{"compound": "an O vacancy with added 2 H near the interface of orthorhombic Hf0.5Zr0.5O2(100) on amorphous Al2O3", "system": "0.7 Å into the amorphous Al2O3 from interface 1", "method": "DFT-HSE06", "remark": "one site in one model; a metastable level; the passivant doesn't stay bonded at the defect; this method missed its lab check", "E(+4/+3) − Ev, orthorhombic Hf0.5Zr0.5O2 [eV]": 4.20, "E(+3/+2) − Ev, orthorhombic Hf0.5Zr0.5O2 [eV]": 1.10}